Simulation summary

r2SCAN ΔSCF on r2SCAN+rVV10 geometries predicts that an O atom (in C7H6O; bonded to C, and to Si of the surface; accepting an H bond from O) of reacted benzaldehyde (inserted into a surface Si-O bond) on amorphous SiO₂ with 4.1 OH groups/nm² (surface coverage 0.69 nm⁻²) (remark: not checked against measurements; one small patch, and a learned potential made the glass; the surface is metastable, as it has a lower form; other products may be lower) has a core-level O 1s binding-energy shift (relative to O bonded to C in gaseous benzaldehyde) of 1.01 eV, an initial-state part of the O 1s shift (relative to O bonded to C in gaseous benzaldehyde) of 1.55 eV and a final-state (screening) part of the O 1s shift (relative to O bonded to C in gaseous benzaldehyde) of -0.54 eV.
HSE06 ΔSCF on r2SCAN geometries gives an O atom (of a hydroxyl; neighbours In at 2.12 Å (which has 4 O), In at 2.41 Å (6 O), In at 2.58 Å (5 O); H at 1.006 Å; 1.01 Å from the defect) at an O vacancy holding two H (charge +2; as one H on metal and a hydroxyl; the missing O was bonded to 2 Ga and 1 Zn; nearest metals Ga at 1.9 Å, Ga at 1.9 Å, Zn at 2.6 Å, In at 3.6 Å and Ga at 3.8 Å) in amorphous InGaZnO4 of low density (5.24 g/cm³) (remark: a learned potential made the glass; without the cell's charged background, about 0.2 eV higher per unit of positive charge) a ΔEB(O 1s) with respect to the pristine-film O average of 1.01 eV.
PBEsol ΔSCF on HSE06 geometries gives an O atom (bonded to 3 Al at 1.79 to 2.09 Å and 1 Zn at 2.10 Å; 0.7 Å into the amorphous Al2O3 from the interface) in a stack of a-Al₂O₃-coated ZnO(112̄0) (remark: atoms' shifts narrowly missed their lab check; one small model of the interface; includes this model's interface dipole) an O 1s core-level shift with respect to the mean binding energy in the ZnO interior of 0.78 eV, an initial-state contribution to the O 1s core-level shift relative to the mean line inside the ZnO of -0.08 eV and a final-state (relaxation) component of the O 1s chemical shift referenced to the mean peak position inside the ZnO of 0.86 eV.
r2SCAN ΔSCF on r2SCAN+rVV10 geometries predicts that an O atom (in CO; bonded to C; one of 2 alike) of reacted CoCp(CO)2 (split into C5H5Co (on Ir) and 2 × CO (on Ir)) on clean Ir(111) (surface coverage 0.98 nm⁻²) (remark: not checked against measurements; other products may be lower) has a core-level O 1s binding-energy shift (relative to O bonded to C in gaseous CoCp(CO)2, after adding the adsorbate-free surface's work function) of -1.23 eV, an initial-state part of the O 1s shift (relative to O bonded to C in gaseous CoCp(CO)2, after adding the adsorbate-free surface's work function) of 1.10 eV and a final-state (screening) part of the O 1s shift (relative to O bonded to C in gaseous CoCp(CO)2, after adding the adsorbate-free surface's work function) of -2.33 eV.